Task: estimate the r²SCAN+rVV10 result for a substrate-free film of 6 cation layers cut parallel to (10-10) from a wurtzite-type ZnO crystal (P63mc) (2×1 cell, with 1 × (O replaced by 2 F) on each face per 34 Å² cell) (remark: not checked against measurements).
Answer: surface stress along the cell's 6.46 Å edge (positive if tensile) 1.13 N/m, surface stress perpendicular to the cell's 6.46 Å edge (positive if tensile) -0.01 N/m and magnitude of the shear surface stress along the cell's 6.46 Å edge 0.03 N/m